DFT results

When the 119Sn Mössbauer spectrum of triclinic SnLa12Ge4S28 (#1) is calculated with DFT-r2SCAN, the isomer shift at Sn nuclei (CaSnO3 or SnO2 standard) is 1.11 mm/s, the Sn Mössbauer ΔEQ is -0.14 mm/s, the Sn-site Vzz is 1.71 ×10²¹ V/m² and the asymmetry parameter of the electric field gradient at Sn is 0.31.

When orthorhombic FeErB4 (#55) is calculated with DFT-r2SCAN, the plasma frequency is 2.15 eV, the RMS Fermi velocity is 2.93 ×10⁵ m/s, the bulk resistivity × electron mean free path is 33.2 ×10⁻¹⁶ Ω m², the ωp,min is 1.68 eV, the maximum plasma energy ħω_p is 2.45 eV and the figure of merit ρλ along the optimal transport axis is 27.0 ×10⁻¹⁶ Ω m².